DFT results

Calculations on the reaction SiHCl3(g) → SiCl3* + H* (dissociative adsorption) at the two atoms of one dimer (bare Si and bare Si) on otherwise chlorine-covered, 2×1-reconstructed (001) surface of silicon (simulation box cross-sectional area: 2.36 nm2) with transition-state theory on r2SCAN+rVV10 (remark: this method missed its lab check on barriers) yield a log_10 k(800 °C) for barrier crossing by the adsorbed reactant (k in s⁻¹) of 9.0 and a log_10 k(1000 °C) for barrier crossing by the adsorbed reactant (k in s⁻¹) of 9.5.
Calculations on the reaction Al-O-H* + HfCl4 → Al-O-HfCl3* + HCl (next cycle's ligand exchange; following O-H* + AlMe3 → O-AlMe2* + CH4 and then O-AlMe2* + H2O → O-AlMe(OH)* + CH4 and then O-AlMe(OH)* + H2O → O-Al(OH)2* + CH4; the grafted Al is bonded to one O and one OH of the surface) on α-cristobalite SiO₂(101) with 4.9 single Si-OH groups per nm² (slab model with a 1.63 nm² lateral cell) with transition-state theory on RPBE//r2SCAN+rVV10 (remark: r2SCAN+rVV10 missed its lab check on barriers; the products lie above the transition state) yield a base-10 logarithm of the rate constant (s⁻¹) at 100 °C, with the adsorbed state as the initial state of 2.1, a base-10 logarithm of the rate constant (s⁻¹) at 200 °C, with the adsorbed state as the initial state of 4.5, a base-10 logarithm of the rate constant (s⁻¹) at 300 °C, with the adsorbed state as the initial state of 6.1 and a base-10 logarithm of the rate constant (s⁻¹) at 400 °C, with the adsorbed state as the initial state of 7.2.
Calculations on the reaction H* + Cl* → HCl(g) (recombinative desorption) at neighbouring atoms of two dimers in one row (Si-H and Ge-Cl) on otherwise hydrogen-terminated Si(001) 2x1 surface (slab model with a 2.36 nm² lateral cell) with transition-state theory on rev-vdW-DF2//r2SCAN+rVV10 (remark: r2SCAN+rVV10 missed its lab check on barriers; a lower path may exist; the saddle may be that of another motion) yield a log10 of k in 1/s for the activated step at a temperature of 400 °C of -3.3, a log10 of k in 1/s for the activated step at a temperature of 600 °C of 0.8, a log10 of k in 1/s for the activated step at a temperature of 800 °C of 3.4 and a log10 of k in 1/s for the activated step at a temperature of 1000 °C of 5.2.